According to rVV10, GeH$_{3}$Cl (Cmc2$_{1}$, No. 36) (at 3 gigapascals) (remark: without LO-TO splitting) has a highest optical phonon frequency at Γ of 2188 1/cm.

According to PET-MAD-S 1.6 (machine-learned potential), BaVN$_{3}$ (barium vanadium nitride) (Cmcm, No. 63) (at 4 gigapascals) (remark: without LO-TO splitting) has a highest optical phonon frequency at Γ of 1191 1/cm.

At the DFT-PBEsol level, Sr$_{3}$V$_{2}$O$_{8}$ (strontium vanadium oxide) (R$\bar{3}$m, No. 166) (-1.5% isotropic strain within the (10$\bar{1}$0) plane) (remark: without LO-TO splitting) shows a highest optical phonon frequency at Γ of 906 1/cm.

At the DFT-PBEsol level, the Mg-Ti-Ir compound MgTi$_{2}$Ir (Fm$\bar{3}$m, No. 225) (remark: without LO-TO splitting) shows a highest optical phonon frequency at Γ of 337 1/cm.